DFT results

Formula	Symmetry	Case	Method	Average displacement of first-nearest-neighbor atoms away from the defect site [Å]	Maximum atomic displacement in the host lattice [Å]
Co2AuTe4	I41/amd	neutral Te-on-Au antisite, 28-atom cell	r²SCAN	0.195	0.199